First-principles data

1. Mg2CdO3 (P-3m1), at 2 GPa: r²SCAN unit cell dimension a 3.065 angstrom, lattice constant c 7.683 angstrom, calculated density 5.553 g/cm³, mean NN distance 2.146 angstrom, d_min(Mg–first shell) 2.105 angstrom, maximum first-shell bond length around magnesium 2.134 angstrom
2. C1 Se2 Ta1 V1 (P3m1): r2SCAN+D3(BJ) unit cell dimension a 3.224 angstrom, lattice constant c 8.870 angstrom, calculated density 8.355 g/cm³, mean NN distance 2.310 angstrom